Computed values

Formula & Symmetry & Theory & Mean atomic volume [A^3/atom] \\
\hline
Al2 As4 In5 P3 & R3m & r2SCAN & 26 \\